orthorhombic SrCaZnSbAs (Cmc21) by r2SCAN and r2SCAN+rVV10 (remark: signs depend on the cell's orientation) -> electro-optic coefficient r42 0.79 pm/V, electro-optic coefficient r23 0.22 pm/V, electro-optic coefficient r13 -0.20 pm/V, electro-optic coefficient r51 0.16 pm/V, electro-optic coefficient r33 0.10 pm/V
monoclinic Cu2Al2Te3Se (C2) by r2SCAN and r2SCAN+rVV10 (remark: signs depend on the cell's orientation) -> electro-optic coefficient r61 0.76 pm/V, electro-optic coefficient r22 -0.61 pm/V